Simulation summary

amorphous mixed oxide of indium, gallium and zinc in the atomic proportions 2:2:1, O atom (bonded to 3 Ga at 1.87 to 1.98 Å), non-defective cell, melt-quench realization 2 / LAK on r2SCAN geometries (remark: such values missed their lab check; a learned potential made the glass) / quadrupole coupling C_Q of ¹⁷O 5.87 MHz
the gas-phase ion-pair formation e⁻ + InOI → InI⁺ + O⁻ + e⁻ / CCSD(T)//ωB97X-D3(BJ) (remark: not checked against measurements) / thermochemical threshold energy at 0 K 9.79 eV
InGaZnO4 (space group P2/m), Zn_i, ordered Ga/Zn rows, defect charge +2, site: In, nearest neighbors: 6 × O at 2.17–2.23 Å / r2SCAN (remark: such values missed their lab check, which had only other elements; metastable, as the same atoms form a lower defect) / initial-state In 3d binding-energy shift from the perfect crystal (one atom 1.2 Å from the defect's centre) 1.48 eV / initial-state Zn 2p binding-energy shift from the perfect crystal (one atom 1.3 Å from the defect's centre) 2.11 eV / initial-state Zn 2p binding-energy shift from the perfect crystal (mean over 2 atoms 3.6 Å from the defect's centre) 0.98 eV / initial-state Ga 2p binding-energy shift from the perfect crystal (one atom 3.7 Å from the defect's centre) 0.79 eV / initial-state Zn 2p binding-energy shift from the perfect crystal (mean over 2 atoms 3.9 Å from the defect's centre) 0.81 eV / initial-state Ga 2p binding-energy shift from the perfect crystal (one atom 3.9 Å from the defect's centre) 0.74 eV
Si3N4 (space group P6_3/m), β-Si3N4 type, pure shear stress on the (01-10) plane in the [0001] direction / r2SCAN / strain energy (at 21% shear strain) 149.4 meV/atom / strain energy (at 23.1% shear strain) 178.6 meV/atom / strain energy (at 23.8% shear strain) 189.6 meV/atom / strain energy (at 24.5% shear strain) 199.1 meV/atom / strain energy (at 24.9% shear strain) 205.6 meV/atom